DFT results

When a free-standing (101) slab of tetragonal (P42/nmc) ZrO<sub>2</sub> with 6 cation layers (indexed with a = 3.6 Å, b = 3.6 Å, c = 5.2 Å, no adsorbates, Gd-doped in the second cation layer, 2 Gd on Zr sites and 1 O vacancy per 45 Å² cell) is calculated with LDA on r2SCAN+rVV10 geometries (remark: not checked against measurements), the dopant formation energy with bixbyite Gd<sub>2</sub>O<sub>3</sub> as source and monoclinic ZrO<sub>2</sub> as sink is -0.653 eV per Gd and the E<sub>vac</sub> offset change vs. undoped film (dopant-side face − far face) is -0.99 eV.

We ran one-shot HSE06 on r2SCAN+rVV10 orbitals and geometries on a substrate-free Hf<sub>0.5</sub>Zr<sub>0.5</sub>O<sub>2</sub> film with a thickness of 6 cation layers, cut parallel to the (001) plane of the polar Pca21 crystal (polar axis c, Hf and Zr in alternate planes, 1×2 cell, with 2 × (OH⁻ added on the positive face and H⁺ added on the negative face), doped with 2 Gd for Hf and 1 O vacancy per 53 Å² cell, dopants in the outermost cation layer at the polarization's negative face) (remark: not checked against measurements) and found that its dopant formation energy with bixbyite Gd<sub>2</sub>O<sub>3</sub> as source and monoclinic HfO<sub>2</sub> as sink is -0.434 eV per Gd.